aqueous cleavage of the Si-Sb bond of Si(OH)3-SbH2 (a cluster model of antimony-doped silicon) by F⁻, plus 3 explicit H2O, etchant conc. 1 M, proceeding associatively / DLPNO-CCSD(T)/CBS//B3LYP-D4 plus ωB97M-V/SMD solvation (remark: this method missed its lab check; the change with temperature is unreliable) / log10 k (Eyring, per bond, k in s⁻¹, 80 °C, 1 M etchant): 4.7
single He atom on a freestanding 1H-WSe2 monolayer with one Se vacancy in the top surface / RPBE-D3(0) on r²SCAN+rVV10 geometries (remark: r2SCAN+rVV10 missed its lab check on the few such cases measured) / energy of the upper-side physisorbed state relative to the separated gas and sheet, negative if bound: -0.044 eV